Within r2SCAN, neutral V_Si in Ba5InSi2 (I4/mcm) (32-atom cell, from the pure elements) is found to have a defect formation energy of 1.49 eV.
Within vdW-DF3-opt2, neutral Ga_Al in In2GaAl2N5 (I-4m2) (50-atom cell, from the pure elements) (remark: doubtful: it includes the strain energy of another functional's geometry) is found to have a defect formation energy of 1.97 eV.
Within r2SCAN+D4, neutral V_Au in CsAuCdSe2 (C2/m) (30-atom cell, from the pure elements) (remark: doubtful: it includes the strain energy of another functional's geometry) is found to have a defect formation energy of 1.41 eV.
Within optB88-vdW, neutral V_N (site 3 of 3) in ordered W0.875Mo0.125N (P2) (32-atom cell, from the pure elements) (remark: doubtful: it includes the strain energy of another functional's geometry) is found to have a defect formation energy of 0.20 eV.
A neutral Ag vacancy (site 2 of 3) in CsAg3F6 (P1) (30-atom cell, from the pure elements) was studied in PBEsol, where its defect formation energy equals 0.23 eV.
Within PET-OMat-S (machine-learned potential), neutral Ga_C in Hf2GaC (R3m) (28-atom cell, from the pure elements) is found to have a defect formation energy of 4.28 eV.
Within r2SCAN, a neutral N vacancy in KAg3CdC6N6 (P312) (34-atom cell, from the pure elements) (remark: doubtful: it includes the strain energy of another functional's geometry) is found to have a defect formation energy of 5.62 eV.
A neutral S vacancy in BaSO4 (Pnma) (48-atom cell, from the pure elements) was studied in HSE06 (remark: doubtful: it includes the strain energy of another functional's geometry), where its defect formation energy equals 14.76 eV.
Neutral V_Co (next to 2 Co and 10 Mn) in Mn5Co3 (Cmmm) (32-atom cell, Mn-rich) was studied in PBEsol (remark: doubtful: the cells may be in different spin or electronic states, so their differences needn't come from the stated change), where its defect formation energy equals 2.72 eV.
Neutral C_i in NiAu3 (P4/mmm) (32-atom cell, Au-rich) was studied in AM05 (remark: doubtful: it includes the strain energy of another functional's geometry), where its defect formation energy equals 1.09 eV.
Within PBEsol, neutral O_i in PdS (P-3m1) (under +2% of biaxial strain in the (0001) plane, 36-atom cell, Pd-rich) is found to have a defect formation energy of -0.25 eV.
Within HSE06, neutral Li_i in ordered Sn0.75Ge0.25O2 (Immm) (24-atom cell, from the pure elements) (remark: doubtful: it includes the strain energy of another functional's geometry) is found to have a defect formation energy of -0.22 eV.
A neutral Ge vacancy (next to 3 Si and 1 Sn) in SnSi2Ge3 (P21) (24-atom cell, from the pure elements) was studied in PBEsol, where its defect formation energy equals 1.78 eV.
Neutral V_Se in CuAlSeTe (I2_12_12_1) (32-atom cell, from the pure elements) was studied in PET-OMat-S (machine-learned potential), where its defect formation energy equals 2.86 eV.
Within r2SCAN, a neutral O interstitial in Sc4TeSe3 (Pmmm) (32-atom cell, from the pure elements) is found to have a defect formation energy of -4.28 eV.
Neutral V_Al (next to 10 Al and 1 Ru) in RuNiAl12 (Amm2) (42-atom cell, from the pure elements) was studied in PET-OMAD-S (machine-learned potential), where its defect formation energy equals 0.09 eV.